[r²SCAN on r²SCAN+rVV10 geometries] α-cristobalite SiO2(101) with 4.9 single silanols per nm², C atom (in C12H14Hf; bonded to H, 2 C and Hf; one of 8 alike) of the adsorbed product of the step O-Hf(MeCp)2(OMe)* + H → O-Hf(MeCp)2* + MeOH (earlier: Hf(MeCp)2Me(OMe) binds at O-H and loses Me as CH4), coverage 0.61 per nm² (remark: the product may have lower forms): Bader charge on C in the ground state = -0.11 e, C Bader charge (core-hole state, incl. hole charge) = -1.27 e, Bader electrons gained by the adsorbate upon core-hole creation (overestimates the charge transfer) = 0.10, highest minus lowest initial-state C 1s core-level shift (CLS) among like atoms = 0.26 eV